Within WC, a neutral vacancy on the Y sublattice (VY) in Y₂RhGa₆ (space group P3̄) (periodic cell with 27 atoms) is found to have a density of states within about 0.4 eV of the Fermi level of 0.507 states/eV per atom.
The (112̄0) surface of InGaO₂ (space group R3̄m) (film thickness 4.5 Å) was studied in HISS, where its electron affinity equals 4.28 eV.